Computed values

According to PBEsol, orthorhombic TaWGe₄ (100) in Cmmm (slab thickness = 4.7 Å) has a density of states N(E) averaged over approximately EF ± 0.2 eV of 0.774 states/eV per atom.
According to r2SCAN+rVV10, B27 TiSi (100) (slab thickness = 9.8 Å) has a density of states N(E) averaged over approximately EF ± 0.2 eV of 0.504 states/eV per atom.
According to PBEsol, MnP-type PdSi has a density of states N(E) averaged over approximately EF ± 0.2 eV of 0.277 states/eV per atom.
At the optB86b-vdW level, orthorhombic MoGe₂ (100) in Pnma (slab thickness = 9.5 Å) shows a density of states N(E) averaged over approximately EF ± 0.2 eV of 0.589 states/eV per atom.
According to PBEsol, trigonal Si₂CGe (112̄0) in P3m1 (slab thickness = 5.1 Å) has a density of states N(E) averaged over approximately EF ± 0.2 eV of 0.441 states/eV per atom.
According to PBEsol, the (001) surface of PtPdZn2 in Cmcm (6.1 Å film) (remark: doubtful) has a density of states N(E) averaged over approximately EF ± 0.2 eV of 0.362 states/eV per atom.
According to PBEsol, the (110) surface of beta-LiAl in Fd-3m (11.2 Å film) has a density of states N(E) averaged over approximately EF ± 0.2 eV of 0.239 states/eV per atom.
According to LDA, a slab model of the (111) surface of Au (around 13 angstroms thick, outermost gold swapped out for tungsten) (remark: doubtful) has a density of states N(E) averaged over approximately EF ± 0.2 eV of 0.611 states/eV per atom.